Ir2 O6 Pd1 [No. 136] by DFT-r2SCAN (remark: the magnetic order is undecided) -> maximum local moment m_max 0.29 μB, volume magnetization μ0M 0.12 T, abs(P(EF)) 37 %, ferromagnetic stabilization energy relative to the lowest competing magnetic order 0.0 meV per magnetic atom
Ba1 Mn1 O7 P2 [No. 2] by r2SCAN+U -> maximum local moment m_max 4.19 μB, volume magnetization μ0M 0.00 T, ferromagnetic stabilization energy relative to the lowest competing magnetic order -3 meV per magnetic atom
Cu1 O2 Pd1 [No. 47] by DFT-r2SCAN -> maximum local moment m_max 0.56 μB, volume magnetization μ0M 0.00 T, abs(P(EF)) 0.00 %, ferromagnetic stabilization energy relative to the lowest competing magnetic order -30 meV per magnetic atom
Fe5 Mn5 Si6 [No. 38] by DFT-r2SCAN -> maximum local moment m_max 3.23 μB, volume magnetization μ0M 1.48 T, abs(P(EF)) 45 %, ferromagnetic stabilization energy relative to the lowest competing magnetic order 20 meV per magnetic atom
Be1 Ca7 Mn8 O48 Te8 [No. 1] by r2SCAN+U (remark: the magnetic order is undecided) -> maximum local moment m_max 2.61 μB, volume magnetization μ0M 0.00 T, ferromagnetic stabilization energy relative to the lowest competing magnetic order -1 meV per magnetic atom
V3W13SnAs [I4mm] by DFT-r2SCAN (remark: the magnetic order is undecided) -> maximum local moment m_max 1.02 μB, volume magnetization μ0M 0.06 T, abs(P(EF)) 8 %, ferromagnetic stabilization energy relative to the lowest competing magnetic order 0.0 meV per magnetic atom
Ag1 Cu11 La12 O36 [No. 2] by DFT-HSE06 (remark: the magnetic order is undecided) -> maximum local moment m_max 0.99 μB, volume magnetization μ0M 0.00 T
Cr1 Mn1 O7 Ti1 [No. 147] by r2SCAN+U+rVV10 (remark: the magnetic order is undecided) -> maximum local moment m_max 2.58 μB, volume magnetization μ0M 0.31 T, ferromagnetic stabilization energy relative to the lowest competing magnetic order 0.0 meV per magnetic atom